First-principles data

* antimony(III) telluride, PKA on the Sb sublattice, tetradymite structure, site with 6 Te neighbours, 140 atoms, T = 0 K, r2SCAN+rVV10 lattice, knock-on along [-0.07 1 -0.93 -0.04] at 44° to the closest bond direction, path passing 2.0 Å from the Sb atom 3.8 Å ahead, one run, E_PKA = 9.95 eV: r2SCAN molecular dynamics time of the highest potential energy 225.8 fs, distance of the struck atom from its site (at the highest potential energy) 3.29 Å, closest Sb-Sb approach in the cell 2.75 Å, closest Sb-Te approach in the cell 2.33 Å, closest Te-Te approach in the cell 2.51 Å
* tungsten diselenide, PKA on the W sublattice, 2H polytype (6 Se neighbours), 150-atom box at 0 K on the r2SCAN+rVV10 lattice, knock-on aimed ~3° off one bond and away from its partner, 42° from head-on at a bonded neighbour, 47° from the c axis, clearing the Se atom 3.9 Å ahead by 1.4 Å, single 24.8 eV knock-on run: r2SCAN molecular dynamics time of the highest potential energy 114.3 fs, distance of the struck atom from its site (at the highest potential energy) 2.80 Å, closest Se-Se approach in the cell 2.52 Å, closest Se-W approach in the cell 2.03 Å, closest W-W approach in the cell 2.43 Å
* gallium phosphide in F4̄3m, PKA on the P sublattice, PKA coordinated by 4 Ga, 144-atom supercell, 0 K, recoil direction [-0.2 -1 -0.57], 29° from the direction to a bonded neighbor, impact parameter 1.1 Å with the Ga atom 2.1 Å ahead, single trajectory, PKA energy 20.6 eV: r2SCAN molecular dynamics (remark: may be off, as a trajectory didn't conserve energy well) time of the highest potential energy 145.9 fs, distance of the struck atom from its site (at the highest potential energy) 3.48 Å, closest Ga-Ga approach in the cell 2.24 Å, closest Ga-P approach in the cell 1.63 Å, closest P-P approach in the cell 1.79 Å